Computed values

Task: estimate the DFT-r2SCAN result for the (0 1 0) surface of wolframite-type GaTaO4.
Answer: surface energy σ 0.9 J/m2